calcium and tungsten co-doped tetragonal-phase Hf0.5Zr0.5O2 (P42/nmc), at 6.25% and 6.25% of cation sites, respectively, unstressed, disorder represented by a single Hf14Zr14Ca2W2O64 quasirandom cell
functional: PBEsol
remark: the same calculation in r2SCAN+rVV10 missed its lab check; the tetragonal cell is distorted, and is tetragonal only on average
mean static permittivity (at fixed strain): 41.5
lowest principal static permittivity (at fixed strain): 23.4
middle principal static permittivity (at fixed strain): 44.7
highest principal static permittivity (at fixed strain): 56.4

monoclinic (P21/c) ZrO2 with Gd on 6.25% of the cation sites and compensating vacancies on 1.56% of the O sites, clamped to the polar phase's (111) plane at +1% biaxial strain, in its own lowest orientation, one quasi-random Zr30Gd2O63 cell
functional: r2SCAN+rVV10
remark: not checked against measurements
mean static permittivity (at fixed strain): 21.1
static permittivity normal to the film (at fixed strain, with its long axis at about 55° to the film's normal, its twofold axis at about 55° to the film's normal and the normal within its obtuse angle): 22.1
mean optical permittivity: 4.98
lowest principal static permittivity (at fixed strain): 19.0
middle principal static permittivity (at fixed strain): 21.6
highest principal static permittivity (at fixed strain): 22.6

monoclinic (P21/c) ZrO2 with S on 3.12% of the anion sites, σ = 0, Zr32O62S2 supercell
functional: r2SCAN+rVV10
mean static permittivity (at fixed strain): 21.2
lowest principal static permittivity (at fixed strain): 17.3
middle principal static permittivity (at fixed strain): 22.1
highest principal static permittivity (at fixed strain): 24.0

tetragonal Hf0.5Zr0.5O2:Si (P42/nmc, Si at 12.5% of cations), unstressed, disorder represented by a single Hf14Zr14Si4O64 quasirandom cell
functional: LDA
remark: the same calculation in r2SCAN+rVV10 missed its lab check; the tetragonal cell is distorted, and is tetragonal only on average; the cell is held, and may deform if free
mean static permittivity (at fixed strain): 27.7
lowest principal static permittivity (at fixed strain): 19.8
middle principal static permittivity (at fixed strain): 30.9
highest principal static permittivity (at fixed strain): 32.6

monoclinic ZrO2 (P21/c) alloyed with La and W at 6.25% and 3.12% of the metal sites, respectively, unstressed, disorder represented by a single Zr29La2WO64 quasirandom cell
functional: r²SCAN
mean static permittivity (at fixed strain): 22.2
lowest principal static permittivity (at fixed strain): 17.6
middle principal static permittivity (at fixed strain): 23.0
highest principal static permittivity (at fixed strain): 25.8

perovskite SrTiO3 with 1 La for Sr and 1 Al for Ti in 8 formula units, one quasi-random cell, stress-free, space group P1, pseudocubic axes a ≤ b ≤ c, single domain at 0 K and fixed strain
functional: r2SCAN+rVV10 with PBEsol's Born charges and ε∞
remark: this method missed its lab check; the cell is polar, so this may be a frozen ferroelectric's response; omits the quantum motion that keeps real SrTiO3 non-polar
mean static permittivity: 282
static permittivity along a: 224
static permittivity along b: 301
static permittivity along c: 322

tetragonal (P42/nmc) phase of ZrO2 with cation-site Al on 6.25% of cation sites and anion-site F on 3.12% of anion sites, unstressed, disorder represented by a single Zr30Al2O62F2 quasirandom cell
functional: r²SCAN
remark: the same calculation in r2SCAN+rVV10 missed its lab check
mean static permittivity (at fixed strain): 42.4
lowest principal static permittivity (at fixed strain): 19.0
middle principal static permittivity (at fixed strain): 52.5
highest principal static permittivity (at fixed strain): 55.9

6.25 cat.% Si-doped tetragonal HfO2 (P42/nmc) with 3.12% uncompensated O vacancies per O site, unstressed, disorder represented by a single Hf30Si2O62 quasirandom cell
functional: HSE06
remark: the same calculation in r2SCAN+rVV10 missed its lab check; the tetragonal cell is distorted, and is tetragonal only on average; the cell is held, and may deform if free; functionals disagree widely
mean static permittivity (at fixed strain): 71.6
lowest principal static permittivity (at fixed strain): 19.6
middle principal static permittivity (at fixed strain): 56.0
highest principal static permittivity (at fixed strain): 139.3

t-phase ZrO2 (P42/nmc) with 6.25% Y (cation-site basis) and 1.56% compensating O vacancies (O-site basis), polar-phase (111) in-plane lattice, ε_∥ = +3%, this phase in its lowest-energy epitaxial orientation, single quasirandom Zr30Y2O63 supercell
functional: r²SCAN
remark: the same calculation in r2SCAN+rVV10 missed its lab check; the tetragonal cell is distorted, and is tetragonal only on average
mean static permittivity (at fixed strain): 31.4
static permittivity normal to the film (at fixed strain, with its fourfold axis at about 55° to the film's normal): 27.0
lowest principal static permittivity (at fixed strain): 19.8
middle principal static permittivity (at fixed strain): 32.0
highest principal static permittivity (at fixed strain): 42.5

Si-doped monoclinic Hf0.5Zr0.5O2 (P21/c) with 6.25% of cation sites substituted, polar-phase (111) in-plane lattice, ε_∥ = +3%, this phase in its lowest-energy epitaxial orientation, single quasirandom Hf15Zr15Si2O64 supercell
functional: r²SCAN
remark: not checked against measurements
mean static permittivity (at fixed strain): 20.1
static permittivity normal to the film (at fixed strain, with its long axis at about 55° to the film's normal, its twofold axis at about 55° to the film's normal and the normal within its obtuse angle): 19.6
mean optical permittivity: 4.70
lowest principal static permittivity (at fixed strain): 16.3
middle principal static permittivity (at fixed strain): 20.9
highest principal static permittivity (at fixed strain): 23.0

rock-salt MgO supercell with 2 of its 16 Mg atoms replaced by Be, one quasi-random cell, (001) film at 0% biaxial strain, space group Cm, pseudocubic axes a ≤ b, single domain at 0 K and fixed strain
functional: r2SCAN+rVV10 with PBEsol's Born charges and ε∞
remark: this method missed its lab check; r2SCAN+rVV10 misses the rise in permittivity seen in real (Be,Mg)O films
mean static permittivity: 9.70
static permittivity normal to the film: 9.44
static permittivity along a: 9.44
static permittivity along b: 10.2
static permittivity along c: 9.44

polar orthorhombic (Pca21) HfO2 with Mg on 3.12% of the cation sites and compensating vacancies on 1.56% of the O sites, stress-free, one quasi-random Hf31MgO63 cell
functional: r2SCAN+rVV10
mean static permittivity (at fixed strain): 20.7
static permittivity along the long axis a (at fixed strain): 18.4
static permittivity along b (at fixed strain): 22.1
static permittivity along the polar axis c (at fixed strain): 21.6

Ce-doped monoclinic HfO2 (P21/c) with 6.25% of cation sites substituted, polar-phase (111) in-plane lattice, ε_∥ = -1%, this phase in its lowest-energy epitaxial orientation, single quasirandom Hf30Ce2O64 supercell
functional: PBEsol
remark: not checked against measurements; the monoclinic phase is strongly distorted
mean static permittivity (at fixed strain): 25.9
static permittivity normal to the film (at fixed strain, with its long axis at about 55° to the film's normal, its twofold axis at about 55° to the film's normal and the normal within its acute angle): 23.8
mean optical permittivity: 5.11
lowest principal static permittivity (at fixed strain): 17.0
middle principal static permittivity (at fixed strain): 23.7
highest principal static permittivity (at fixed strain): 37.1

rutile TiO2 with 4 interstitial H and 1 Ti vacancy in 8 formula units, lowest-energy configuration found, relaxed to zero stress, space group P1, ideal rutile axes with a ≤ b, single domain at 0 K and constant strain
functional: r2SCAN+rVV10 with PBEsol's Born charges and ε∞
remark: this method missed its lab check; undoped rutile TiO2 comes out much too soft
mean static permittivity: 71.0
static permittivity along a: 67.7
static permittivity along b: 81.9
static permittivity along c: 63.4

t-HfO2 (space group P42/nmc) with 6.25% Y on cation sites, 1.56% compensating V_O and 3.12% uncompensated V_O, each per O site, unstressed, disorder represented by a single Hf30Y2O61 quasirandom cell
functional: LDA
remark: the same calculation in r2SCAN+rVV10 missed its lab check; the cell is held, and may deform if free; functionals disagree widely
mean static permittivity (at fixed strain): 37.8
lowest principal static permittivity (at fixed strain): 21.9
middle principal static permittivity (at fixed strain): 42.9
highest principal static permittivity (at fixed strain): 48.5

polar Pca2₁ phase of ZrO2 with 6.25 cat.% Gd and 6.25 cat.% Nb, unstressed, disorder represented by a single Zr28Gd2Nb2O64 quasirandom cell
functional: HSE06
mean static permittivity (at fixed strain): 26.4
static permittivity along the long axis a (at fixed strain): 21.8
static permittivity along b (at fixed strain): 28.8
static permittivity along the polar axis c (at fixed strain): 28.6